DFT results

Task: estimate the r²SCAN result for CuIn3Si2 [Pca21].
Answer: density 5.88 g/cm³, energy above competing phases 68 meV/atom, cohesive energy 3.38 eV/atom and states at Fermi level 0.27 per eV per atom

Task: estimate the r²SCAN result for TaPtCu [Imm2].
Answer: density 16.46 g/cm³, energy above competing phases 29 meV/atom, cohesive energy 6.28 eV/atom and states at Fermi level 0.41 per eV per atom

Q: What does r2SCAN+U give for rhombohedral Sc₃MoO₆ [R3̄]?
A: The density is 4.50 g/cm³ and the energy above competing phases is 18 meV/atom.

Task: estimate the r²SCAN result for hexagonal WMo₂N₃ [P6₃mc].
Answer: density 11.47 g/cm³, energy above competing phases 96 meV/atom, cohesive energy 6.04 eV/atom and states at Fermi level 0.34 per eV per atom

Q: What does r2SCAN+rVV10 give for orthorhombic Cr₂RuSb₆ [Pnnm]?
A: The density is 7.71 g/cm³, the energy above competing phases is 29 meV/atom, the cohesive energy is 3.58 eV/atom and the states at Fermi level is 0.20 per eV per atom.

Task: estimate the r2SCAN+U+rVV10 result for monoclinic AuCrF₇ [P2₁].
Answer: density 5.18 g/cm³ and energy above competing phases 40 meV/atom

Q: What does r2SCAN+U+rVV10 give for TiCF7 [P1]?
A: The density is 2.78 g/cm³ and the energy above competing phases is 28 meV/atom.

Q: What does r2SCAN+rVV10 give for monoclinic MnSb₂Se₅ [P2₁/c]?
A: The density is 5.81 g/cm³, the energy above competing phases is 30 meV/atom, the cohesive energy is 3.23 eV/atom and the states at Fermi level is 0.16 per eV per atom.

In the lab, SrZrO3 (I4/mcm) shows a density of 5.3 g/cm³ (tetragonal perovskite, 1173 K, theoretical density).
Task: estimate the r²SCAN result for tetragonal SrZrO₃.
Answer: density 5.41 g/cm³, energy above competing phases 10 meV/atom and cohesive energy 6.78 eV/atom

Task: estimate the r2SCAN+rVV10 result for Ge2S4F [C2/c].
Answer: density 2.71 g/cm³, energy above competing phases 44 meV/atom and cohesive energy 3.76 eV/atom

Q: What does r²SCAN give for rhombohedral NaSr₆Ni₃O₁₂ [R32]?
A: The density is 5.35 g/cm³, the energy above competing phases is 7 meV/atom and the cohesive energy is 4.94 eV/atom.

Task: estimate the r²SCAN result for BaCoN [P42/mmc].
Answer: density 6.15 g/cm³, cohesive energy 4.31 eV/atom and states at Fermi level 0.337 per eV per atom